Computed values

Within PBEsol ΔSCF on r²SCAN+rVV10 geometries, a Hf atom (in Cl3Hf; bonded to 3 Cl, and to N and 2 O of the surface) of the adsorbed product of the step N-H* + HfCl4 → N-HfCl3* + HCl on aminated m-HfO2(001) surface with bridging NH2 and bridging OH coverages of 3.8 and 3.8 nm⁻², respectively (coverage = 0.95/nm2) (remark: not checked against measurements; the surface is metastable, as it has a lower form; the product may have lower forms; less sure for a transition metal in a compound) is found to have a XPS chemical shift of Hf 4f7/2 vs. Hf bonded to 4 Cl in HfCl4(g) of -3.33 eV.
Within scalar-relativistic MP2, a free pair of neutral silicon and yttrium atoms (classical trajectories on the repulsive branch of the lowest potential curve found, at the stated c.m. energy) (remark: not checked against measurements; less sure, as one determinant describes the pair poorly) is found to have a momentum-transport cross section for collisions at 100 eV of 3.94 Å², a momentum-transport cross section for collisions at 300 eV of 2.27 Å², a momentum-transport cross section for collisions at 1000 eV of 1.07 Å² and a momentum-transport cross section for collisions at 3000 eV of 0.506 Å².
Within B2GP-PLYP-D3(BJ)//ωB97X-D3(BJ), the gas-phase dissociative electron attachment e⁻ + Nb(NH2)2 → Nb(NH2)⁻ + NH2 (remark: not checked against measurements; spin-contaminated) is found to have a thermodynamic threshold (T = 0 K) of 3.56 eV.
An O atom (bonded to 3 Ga; 3.86 Å from the defect) at interstitial H (charge +1; as a hydroxyl; nearest metals Ga at 2.4 Å, Ga at 2.5 Å, Ga at 2.6 Å, Ga at 2.7 Å and Ga at 3.2 Å) in amorphous Ga2O3 was studied in LAK on r²SCAN geometries (remark: such values missed their lab check; a learned potential made the glass), where its ¹⁷O quadrupole coupling constant (C_Q) equals 4.24 MHz.
the gas-phase dissociative electron attachment e⁻ + SbH2(SH) → SbH2⁻ + SH was studied in CCSD(T)//ωB97X-D3(BJ) (remark: not checked against measurements), where its thermodynamic threshold (T = 0 K) equals 1.13 eV.
A Zn atom (bonded to 4 O at 1.94 to 2.09 Å) in amorphous In-Ga-Zn oxide (In:Ga:Zn = 1:3:6) (defect-free, quenched sample 4) was studied in DFT-r2SCAN (remark: such values missed their lab check; a learned potential made the glass), where its nuclear quadrupole coupling constant C_Q of ⁶⁷Zn equals 16.5 MHz and its asymmetry parameter η of the electric field gradient tensor equals 0.48.
Within PBE0-D3(BJ)//ωB97X-D3(BJ), gaseous Zr(OiPr) (name: isopropoxozirconium) is found to have an electronic spin-state splitting E_quartet − E_doublet of 0.08 eV.
An O atom (neighbours Ga at 1.86 Å (which has 4 O), Zn at 2.05 Å (5 O), Ga at 2.06 Å (3 O), In at 2.36 Å (5 O); 2.63 Å from the defect) at an O vacancy (charge 0; the missing O was bonded to 2 In, 1 Ga and 1 Zn; nearest metals Ga at 1.5 Å, Zn at 2.2 Å, In at 2.3 Å, In at 2.8 Å and Ga at 3.3 Å) in amorphous InGaZnO4 (cooled at 270 K/ps) was studied in DFT-r2SCAN (remark: such values missed their lab check; a learned potential made the glass), where its ¹⁷O quadrupole coupling constant (C_Q) equals 2.72 MHz and its asymmetry parameter η of the electric field gradient tensor equals 0.67.
LuIrGe (Pnma) (r2SCAN-optimized geometry with lattice parameters b < a < c) was studied in r²SCAN + Boltzmann transport with a constant mean free path (remark: not checked against measurements), where its transverse Lorentz-force magnetoresistance Δρ/ρ (mean over three axes, B × MFP = 100 T nm) equals 0.80 %, its transverse Lorentz-force magnetoresistance Δρ/ρ (mean over three axes, B × MFP = 1000 T nm) equals 30 %, its orbital Δρ∥/ρ0 averaged over three axes at Bℓ = 100 T·nm equals 0.45 % and its orbital Δρ∥/ρ0 averaged over three axes at Bℓ = 1000 T·nm equals 12 %.
Within DFT-r2SCAN, Ca_Ru at the (0001) I1 stacking fault in ruthenium metal (P63/mmc) is found to have a Q_Bader(Ca), site nearest the fault plane of 1.16 e, a nearest-neighbor distance of Ca on the site nearest the fault plane of 2.767 angstrom, a Bader charge on Ca in the bulk-like region far from the fault of 1.14 e, a Ca nearest-neighbour distance far from the fault plane of 2.74 angstrom and a relaxation volume at a bulk-like site far from the fault plane of 8.0 Å³.
Within DFT-PBEsol, polar Pca2₁ orthorhombic Hf0.5Zr0.5O2 ((111) thin film, in-plane biaxial strain 0%, one Hf16Zr16O64 quasirandom supercell, homogeneous ferroelectric switching along the polar/spacer layer-exchange path) (remark: not checked against measurements; another path to the same state is lower) is found to have an energy barrier for polarization reversal of 85.7 meV per formula unit.
Mo(NH3)Br4* → Mo(HBr)(NH2)Br3* on the Mo/N-terminated β-Mo2N(001) surface was studied in harmonic transition-state theory on rev-vdW-DF2 (remark: this method missed its lab check on barriers), where its log10 of the rate constant of the forward reaction in s⁻¹ at 200 °C equals -1.3, its log10 of the rate constant of the forward reaction in s⁻¹ at 300 °C equals 1.0, its log10 of the rate constant of the forward reaction in s⁻¹ at 400 °C equals 2.7 and its decadic logarithm of the backward rate coefficient in s⁻¹ at 300 °C equals 10.5.
Within LDA on r²SCAN+rVV10 geometries, the 180-degree domain wall lying in (100) in ferroelectric Pca21 ZrO2 (at +1% biaxial strain transverse to the polar axis, keeping the tetragonal pattern with the polar layers in register) (remark: not checked against measurements) is found to have a domain wall formation energy (DWE) of 201.7 mJ/m² and an energy barrier for collective wall migration by one step (O remains in its cation tetrahedron) of 85.2 mJ/m².
O-deficient, Fe-doped monoclinic HfO2 (P21/c), 12.5% of cation sites holding Fe and 3.12% of O sites empty for charge neutrality (fully relaxed, single Hf28Fe4O62 SQS) was studied in r²SCAN+rVV10 (remark: not checked against measurements), where its mean optical dielectric constant equals 4.73.
the abstraction NbCl5(g) + H(g) → NbCl4(g) + HCl(g) was studied in transition-state theory with Eckart tunneling on r²SCAN-D4//ωB97X-D3(BJ) (remark: not checked against measurements), where its decadic logarithm of the reaction rate constant in cm³ per molecule per second at 100 °C in the high-pressure limit equals -9.1, its decadic logarithm of the reaction rate constant in cm³ per molecule per second at 200 °C in the high-pressure limit equals -9.2, its decadic logarithm of the reaction rate constant in cm³ per molecule per second at 300 °C in the high-pressure limit equals -9.3 and its decadic logarithm of the reaction rate constant in cm³ per molecule per second at 400 °C in the high-pressure limit equals -9.3.
Within rev-vdW-DF2, NH(CH3)2 adsorbed on clean Pt(111) (molecular adsorbate, areal density 0.94 nm⁻²) (remark: the same calculation in r2SCAN+rVV10 missed its lab check) is found to have an adsorption energy (negative if bound) of -1.48 eV.
An O atom (bonded to 1 In, 2 Ga and 1 Zn; 3.55 Å from the defect) at an O vacancy (charge +2; the missing O was bonded to 2 In and 2 Zn; nearest metals In at 2.0 Å, Zn at 2.4 Å, In at 2.7 Å, Zn at 2.8 Å and In at 3.4 Å) in amorphous mixed oxide of indium, gallium and zinc in the atomic proportions 4:1:1 was studied in HSE06 on r²SCAN geometries (remark: such values missed their lab check; a learned potential made the glass; includes a lasting rearrangement of the glass), where its ¹⁷O quadrupole coupling constant (C_Q) equals 5.16 MHz.
Within r²SCAN + T-matrix and Boltzmann transport, Sn_Si in β-trisilicon tetranitride (neutral charge state, isotropic average) (remark: this method missed its lab check; may not be converged in the phonon mesh; this method makes the pure crystal's conductivity far too high) is found to have a lattice heat conductivity for 1 × 10¹⁷ defects per cubic centimetre at 300 K of 204 W/m·K, a lattice thermal conductivity κL (300 K, 1e18 defects/cm³) of 194 W/m·K, a phonon thermal conductivity at 300 K and a defect density of 1 × 10¹⁹ cm⁻³ of 148 W/m·K and a phonon thermal conductivity at 300 K and a defect density of 1 × 10²⁰ cm⁻³ of 68.8 W/m·K.
Within PBE0-D3(BJ)//ωB97X-D3(BJ), the gas-phase protolysis Ru(EtCp)2 + CH3OH → Ru(CH3O)(EtCp) + EtCpH (EtCpH: 1-ethylcyclopentadiene) (remark: the same calculation in ωB97M-V missed its lab check on activation energies; the saddle lies below the separated products) is found to have a 298 K activation enthalpy for the singlet channel measured from the separated-reactant asymptote of 185.4 kJ/mol.
Within a collision-limit estimate on CCSD(T)//PBE0-D3(BJ) with Lindemann falloff, the gas-phase reaction CHCCHCCHCHO → CHCCHCCH + HCO (remark: not checked against measurements) is found to have a log10 of the upper limit to the rate constant in s⁻¹ at 300 °C in 100 Pa of N2 of -7.6.
adsorbed atomic aluminum on Al-terminated Al3Ta(110) (slab area 1.4 × 10⁻¹⁴ cm² per cell) was studied in optB88-vdW//rev-vdW-DF2 (remark: not checked against measurements), where its mean formation energy per adsorbate at 0.7 per nm², against Al(s) equals 0.22 eV and its mean formation energy per adsorbate at 17.2 per nm², against Al(s) equals -0.03 eV.
Within RPBE//rev-vdW-DF2, the elementary step AlH3Br* + TiBr3* → TiHBr3* + AlH2Br* on Al-terminated Al3Ti(110) (remark: this method puts whole depositions too far uphill; the program warned about an electronic state) is found to have a ΔEr (each adsorbed species calculated separately) of -0.47 eV.
Within LAK + Boltzmann transport with a constant mean free path, TaNiGe (Pnma) (r2SCAN structure, axes b < a < c) (remark: the same calculation in r2SCAN missed its lab check; a component's sign depends on the scattering that is assumed) is found to have an ordinary RH (B ∥ a, B → 0, 295 K) of 3.38 ×10⁻¹⁰ m³/C, an ordinary RH at 295 K (H ∥ b, low-field limit, negative if electron-like) of 2.67 ×10⁻¹⁰ m³/C, a low-field ordinary RH (295 K, H ∥ c) of 0.917 ×10⁻¹⁰ m³/C and a direction-averaged ordinary low-field Hall coefficient RH at 295 K (negative for electrons) of 2.32 ×10⁻¹⁰ m³/C.
The etch step (*Si)3Si(CH3) + H2O(g) → (*Si)3Si(OH) + CH4(g) (H2O replacing CH3) on Si(111), with one CH3 on each top Si atom (1.15 nm² cell) was studied in RPBE//r²SCAN+rVV10 (remark: not checked against measurements), where its binding energy of the reactant on the surface before reaction (negative if bound) equals 0.05 eV, its energy change of reaction, separated reactants to products after desorption equals -1.04 eV, its energy of the adsorbed product state with respect to the separated reactants equals -0.98 eV and its product desorption energy equals -0.06 eV.